Calculated properties

formula	space group	method	result
orthorhombic Rb3LiSi4	Pnma, No. 62	r2SCAN	electron mass (along c) 0.38 m_e; electron mass (along a) 0.50 m_e; electron mass (along b) 1.0 m_e
tetragonal Cs4Cd3F10	I4/mmm, No. 139	r2SCAN	electron mass (in the ab plane) 0.46 m_e; electron mass (along c) 0.77 m_e
Bi2CoTiO6	Pm	r2SCAN+U	electron mass (at 6° from c) 0.38 m_e; electron mass (along b) 0.40 m_e; electron mass (at 6° from the normal to the bc plane) 0.43 m_e
monoclinic Cs2Ga2O(BO3)2	P21/c, No. 14	r2SCAN	electron mass (at 15° from a) 0.45 m_e; electron mass (along b) 0.48 m_e; electron mass (at 15° from the normal to the ab plane) 0.50 m_e
triclinic C9H10EuN3O9	P-1, No. 2	r2SCAN+rVV10	electron mass (at 2° from [10−1]) 6.6 m_e
triclinic C12H14Cl2N2O8	P-1, No. 2	r2SCAN+rVV10	electron mass (at 6° from [011]) 0.98 m_e; electron mass (at 23° from b) 2.5 m_e
monoclinic Y4N2Te3	C2/m, No. 12	r2SCAN+rVV10	electron mass (along b) 0.20 m_e; electron mass (at 6° from [10−1]) 0.63 m_e; electron mass (at 27° from the normal to the ab plane) 5.2 m_e
Sr3(AsO4)2	R-3m	r2SCAN	electron mass (in the ab plane) 0.43 m_e; electron mass (along c) 0.44 m_e
monoclinic Li4CdGe2S7	Cc, No. 9	r2SCAN	electron mass (at 19° from the normal to the bc plane) 0.62 m_e; electron mass (along b) 0.75 m_e; electron mass (at 19° from c) 0.94 m_e
tetragonal FeRhTeO6	P42nm, No. 102	r2SCAN+U	electron mass (in the ab plane) 0.82 m_e; electron mass (along c) 1.4 m_e
orthorhombic Sr2BeO3	Cmce, No. 64	r2SCAN	electron mass (along b) 0.45 m_e; electron mass (along c) 0.61 m_e; electron mass (along a) 1.4 m_e
monoclinic BaSr3Np2N6	C2/m, No. 12	r2SCAN	electron mass (at 2° from the normal to the ab plane) 0.56 m_e; electron mass (along b) 0.61 m_e; electron mass (at 2° from a) 1.4 m_e